| formula | observed | method | remark | result |
|---|---|---|---|---|
| ZnSe/AlAs heterojunction grown on GaAs(110) | the interface of AlAs with ZnSe: valence band offset 0.2 eV (in size, (001) face, Se-rich interface) | HSE06 + SOC | - | valence band offset E<sub>v</sub>(ZnSe) − E<sub>v</sub>(AlAs) -0.522 eV; calculated band gap E<sub>g</sub> of ZnSe 2.318 eV; calculated band gap E<sub>g</sub> of AlAs 1.969 eV |
| PbTiO<sub>3</sub>/Ba<sub>0.5</sub>Pb<sub>0.5</sub>Sn<sub>0.25</sub>Ti<sub>0.75</sub>O<sub>3</sub> heterojunction grown on PbTiO<sub>3</sub>(001) | - | a dielectric-dependent hybrid + SOC | - | valence band offset E<sub>v</sub>(PbTiO<sub>3</sub>) − E<sub>v</sub>(Ba<sub>0.5</sub>Pb<sub>0.5</sub>Sn<sub>0.25</sub>Ti<sub>0.75</sub>O<sub>3</sub>) 0.377 eV; calculated band gap E<sub>g</sub> of PbTiO<sub>3</sub> 2.467 eV; calculated band gap E<sub>g</sub> of Ba<sub>0.5</sub>Pb<sub>0.5</sub>Sn<sub>0.25</sub>Ti<sub>0.75</sub>O<sub>3</sub> 2.797 eV |
| Ga<sub>0.5625</sub>Al<sub>0.4375</sub>N/Ga<sub>0.1875</sub>Al<sub>0.8125</sub>N heterojunction grown on AlN(0001) | - | HSE06 + SOC | this method failed a lab check: barrier for holes | valence band offset E<sub>v</sub>(Ga0.5625Al0.4375N) − E<sub>v</sub>(Ga0.1875Al0.8125N) 0.393 eV |
| BiGaO<sub>3</sub>/CaTiO<sub>3</sub> heterojunction grown on SrTiO<sub>3</sub>(001) | - | a dielectric-dependent hybrid + SOC | - | valence band offset E<sub>v</sub>(BiGaO<sub>3</sub>) − E<sub>v</sub>(CaTiO<sub>3</sub>) 0.910 eV; calculated band gap E<sub>g</sub> of BiGaO<sub>3</sub> 3.188 eV; calculated band gap E<sub>g</sub> of CaTiO<sub>3</sub> 3.834 eV |
| β-Ga<sub>1.25</sub>Al<sub>0.75</sub>O<sub>3</sub>/β-Al<sub>0.5</sub>In<sub>0.25</sub>Ga<sub>1.25</sub>O<sub>3</sub> heterojunction grown on β-Ga<sub>2</sub>O<sub>3</sub>(001) | - | a dielectric-dependent hybrid + SOC | this method failed a lab check: barrier for holes | valence band offset E<sub>v</sub>(β-Ga1.25Al0.75O3) − E<sub>v</sub>(β-Al0.5In0.25Ga1.25O3) -0.103 eV |
| KSb<sub>0.25</sub>Ta<sub>0.75</sub>O<sub>3</sub>/K<sub>0.5</sub>Ag<sub>0.5</sub>Ta<sub>0.75</sub>Sb<sub>0.25</sub>O<sub>3</sub> heterojunction grown on PrScO<sub>3</sub>(001) | - | a dielectric-dependent hybrid + SOC | - | valence band offset E<sub>v</sub>(KSb0.25Ta0.75O3) − E<sub>v</sub>(K0.5Ag0.5Ta0.75Sb0.25O3) -0.196 eV; calculated band gap E<sub>g</sub> of KSb0.25Ta0.75O3 3.997 eV; calculated band gap E<sub>g</sub> of K<sub>0.5</sub>Ag<sub>0.5</sub>Ta<sub>0.75</sub>Sb<sub>0.25</sub>O<sub>3</sub> 3.812 eV |
| Bi<sub>0.5</sub>La<sub>0.5</sub>ScO<sub>3</sub>/BaTi<sub>0.5</sub>Zr<sub>0.5</sub>O<sub>3</sub> heterojunction grown on PrScO<sub>3</sub>(001) | - | a dielectric-dependent hybrid + SOC | - | valence band offset E<sub>v</sub>(Bi0.5La0.5ScO3) − E<sub>v</sub>(BaTi0.5Zr0.5O3) 0.924 eV; calculated band gap E<sub>g</sub> of Bi0.5La0.5ScO3 3.840 eV; calculated band gap E<sub>g</sub> of BaTi0.5Zr0.5O3 4.104 eV |
| In<sub>0.4375</sub>Al<sub>0.25</sub>Ga<sub>0.3125</sub>P/Ge heterojunction grown on GaAs(110) | - | HSE06 + SOC | - | valence band offset E<sub>v</sub>(In<sub>0.4375</sub>Al<sub>0.25</sub>Ga<sub>0.3125</sub>P) − E<sub>v</sub>(Ge) -1.162 eV; calculated band gap E<sub>g</sub> of In<sub>0.4375</sub>Al<sub>0.25</sub>Ga<sub>0.3125</sub>P 2.205 eV; calculated band gap E<sub>g</sub> of Ge 0.711 eV |
| Al<sub>0.9375</sub>In<sub>0.0625</sub>N/Ga<sub>0.5625</sub>Al<sub>0.4375</sub>N heterojunction grown on AlN(0001) | - | HSE06 + SOC | this method failed a lab check: barrier for holes | valence band offset E<sub>v</sub>(Al0.9375In0.0625N) − E<sub>v</sub>(Ga0.5625Al0.4375N) -0.285 eV |
| Ga<sub>0.6875</sub>Al<sub>0.3125</sub>N/Ga<sub>0.3125</sub>Al<sub>0.6875</sub>N heterojunction grown on AlN(0001) | - | HSE06 + SOC | this method failed a lab check: barrier for holes | valence band offset E<sub>v</sub>(Ga0.6875Al0.3125N) − E<sub>v</sub>(Ga0.3125Al0.6875N) 0.335 eV |
| Al<sub>0.5625</sub>In<sub>0.4375</sub>P/Ge heterojunction grown on Ge(110) | - | HSE06 + SOC | - | valence band offset E<sub>v</sub>(Al0.5625In0.4375P) − E<sub>v</sub>(Ge) -1.385 eV; calculated band gap E<sub>g</sub> of Al0.5625In0.4375P 2.196 eV; calculated band gap E<sub>g</sub> of Ge 0.716 eV |
| SrSn<sub>0.25</sub>Hf<sub>0.75</sub>O<sub>3</sub>/PbSn<sub>0.75</sub>Hf<sub>0.25</sub>O<sub>3</sub> heterojunction grown on BaZr<sub>0.75</sub>Sn<sub>0.25</sub>O<sub>3</sub>(001) | - | a dielectric-dependent hybrid + SOC | - | valence band offset E<sub>v</sub>(SrSn0.25Hf0.75O3) − E<sub>v</sub>(PbSn0.75Hf0.25O3) -0.916 eV; calculated band gap E<sub>g</sub> of SrSn0.25Hf0.75O3 6.193 eV; calculated band gap E<sub>g</sub> of PbSn0.75Hf0.25O3 3.349 eV |
| Ge/Cd<sub>0.0625</sub>Zn<sub>0.9375</sub>Se heterojunction grown on Ge(110) | - | HSE06 + SOC | - | valence band offset E<sub>v</sub>(Ge) − E<sub>v</sub>(Cd0.0625Zn0.9375Se) 1.504 eV; calculated band gap E<sub>g</sub> of Ge 0.716 eV; calculated band gap E<sub>g</sub> of Cd0.0625Zn0.9375Se 2.235 eV |
| Ga<sub>0.9375</sub>Al<sub>0.0625</sub>N/In<sub>0.125</sub>Al<sub>0.5</sub>Ga<sub>0.375</sub>N heterojunction grown on GaN(0001) | - | HSE06 + SOC | this method failed a lab check: barrier for holes | valence band offset E<sub>v</sub>(Ga0.9375Al0.0625N) − E<sub>v</sub>(In0.125Al0.5Ga0.375N) 0.070 eV |
| β-In<sub>0.25</sub>Al<sub>0.75</sub>GaO<sub>3</sub>/β-Ga<sub>2</sub>O<sub>3</sub> heterojunction grown on β-In<sub>0.25</sub>Ga<sub>1.75</sub>O<sub>3</sub>(−201) | - | a dielectric-dependent hybrid + SOC | this method failed a lab check: barrier for holes | valence band offset E<sub>v</sub>(β-In0.25Al0.75GaO3) − E<sub>v</sub>(β-Ga2O3) 0.026 eV |
| Zn<sub>0.3125</sub>Cd<sub>0.6875</sub>Se<sub>0.875</sub>Te<sub>0.125</sub>/InP heterojunction grown on InP(110) | - | HSE06 + SOC | - | valence band offset E<sub>v</sub>(Zn<sub>0.3125</sub>Cd<sub>0.6875</sub>Se<sub>0.875</sub>Te<sub>0.125</sub>) − E<sub>v</sub>(InP) -0.094 eV; calculated band gap E<sub>g</sub> of Zn<sub>0.3125</sub>Cd<sub>0.6875</sub>Se<sub>0.875</sub>Te<sub>0.125</sub> 1.375 eV; calculated band gap E<sub>g</sub> of InP 1.384 eV |
| Ba0.5Pb0.5Ti0.5Ge0.5O3/BaGe0.5Sn0.5O3 heterojunction grown on BaGe0.5Sn0.5O3(001) | - | a dielectric-dependent hybrid + SOC | - | valence band offset E<sub>v</sub>(Ba0.5Pb0.5Ti0.5Ge0.5O3) − E<sub>v</sub>(BaGe0.5Sn0.5O3) 0.789 eV; calculated band gap E<sub>g</sub> of Ba<sub>0.5</sub>Pb<sub>0.5</sub>Ti<sub>0.5</sub>Ge<sub>0.5</sub>O<sub>3</sub> 3.444 eV; calculated band gap E<sub>g</sub> of BaGe0.5Sn0.5O3 2.042 eV |
| Ge/GaAs<sub>0.25</sub>P<sub>0.625</sub>Sb<sub>0.125</sub> heterojunction grown on GaAs(110) | - | HSE06 + SOC | - | valence band offset E<sub>v</sub>(Ge) − E<sub>v</sub>(GaAs<sub>0.25</sub>P<sub>0.625</sub>Sb<sub>0.125</sub>) 0.594 eV; calculated band gap E<sub>g</sub> of Ge 0.711 eV; calculated band gap E<sub>g</sub> of GaAs<sub>0.25</sub>P<sub>0.625</sub>Sb<sub>0.125</sub> 1.554 eV |
| YInO<sub>3</sub>/PbZrO<sub>3</sub> heterojunction grown on BiScO<sub>3</sub>(001) | - | a dielectric-dependent hybrid + SOC | - | valence band offset E<sub>v</sub>(YInO<sub>3</sub>) − E<sub>v</sub>(PbZrO<sub>3</sub>) -0.693 eV; calculated band gap E<sub>g</sub> of YInO<sub>3</sub> 4.778 eV; calculated band gap E<sub>g</sub> of PbZrO<sub>3</sub> 3.343 eV |
| SrSnO3/BaZr0.75Ge0.25O3 on La0.5Bi0.5Ga0.5Lu0.5O3(001) | - | a dielectric-dependent hybrid + SOC | - | valence band offset E<sub>v</sub>(SrSnO<sub>3</sub>) − E<sub>v</sub>(BaZr<sub>0.75</sub>Ge<sub>0.25</sub>O<sub>3</sub>) -0.279 eV; calculated band gap E<sub>g</sub> of SrSnO<sub>3</sub> 4.358 eV; calculated band gap E<sub>g</sub> of BaZr<sub>0.75</sub>Ge<sub>0.25</sub>O<sub>3</sub> 5.535 eV |
| Bi<sub>0.5</sub>La<sub>0.5</sub>InO<sub>3</sub>/Ba<sub>0.5</sub>Sr<sub>0.5</sub>Sn<sub>0.25</sub>Ti<sub>0.75</sub>O<sub>3</sub> heterojunction grown on PrScO<sub>3</sub>(001) | - | a dielectric-dependent hybrid + SOC | - | valence band offset E<sub>v</sub>(Bi0.5La0.5InO3) − E<sub>v</sub>(Ba0.5Sr0.5Sn0.25Ti0.75O3) 0.581 eV; calculated band gap E<sub>g</sub> of Bi0.5La0.5InO3 4.017 eV; calculated band gap E<sub>g</sub> of Ba<sub>0.5</sub>Sr<sub>0.5</sub>Sn<sub>0.25</sub>Ti<sub>0.75</sub>O<sub>3</sub> 3.510 eV |
| β-AlGaO<sub>3</sub>/β-Al<sub>0.5</sub>In<sub>0.25</sub>Ga<sub>1.25</sub>O<sub>3</sub> heterojunction grown on β-Al<sub>0.5</sub>Ga<sub>1.5</sub>O<sub>3</sub>(001) | - | a dielectric-dependent hybrid + SOC | this method failed a lab check: barrier for holes | valence band offset E<sub>v</sub>(β-AlGaO<sub>3</sub>) − E<sub>v</sub>(β-Al<sub>0.5</sub>In<sub>0.25</sub>Ga<sub>1.25</sub>O<sub>3</sub>) -0.194 eV |
| BaTiO<sub>3</sub>/BaTi<sub>0.5</sub>Hf<sub>0.5</sub>O<sub>3</sub> heterojunction grown on BaTiO<sub>3</sub>(001) | - | a dielectric-dependent hybrid + SOC | - | valence band offset E<sub>v</sub>(BaTiO3) − E<sub>v</sub>(BaTi0.5Hf0.5O3) 0.433 eV; calculated band gap E<sub>g</sub> of BaTiO<sub>3</sub> 3.187 eV; calculated band gap E<sub>g</sub> of BaTi0.5Hf0.5O3 4.251 eV |
| Ba0.5Sr0.5TiO3/BaHf0.25Ti0.75O3 on Ba0.5Sr0.5TiO3(001) | - | a dielectric-dependent hybrid + SOC | - | valence band offset E<sub>v</sub>(Ba<sub>0.5</sub>Sr<sub>0.5</sub>TiO<sub>3</sub>) − E<sub>v</sub>(BaHf<sub>0.25</sub>Ti<sub>0.75</sub>O<sub>3</sub>) 0.291 eV; calculated band gap E<sub>g</sub> of Ba<sub>0.5</sub>Sr<sub>0.5</sub>TiO<sub>3</sub> 3.286 eV; calculated band gap E<sub>g</sub> of BaHf<sub>0.25</sub>Ti<sub>0.75</sub>O<sub>3</sub> 3.484 eV |